First-principles data

According to r²SCAN+rVV10 shifted to the HSE06 gap, C20H25NO4 (No. 1) has a refractive index at 589 nm (at 48° from c) of 1.54, a refractive index at 589 nm (at 29° from a) of 1.73 and a refractive index at 589 nm (at 42° from c) of 1.86.
According to r²SCAN shifted to the HSE06 gap, Na2CN2 (sodium cyanamide) (No. 12) has a refractive index at 589 nm (along b) of 1.53, a refractive index at 589 nm (at 18° from a) of 1.54 and a refractive index at 589 nm (at 37° from c) of 2.11.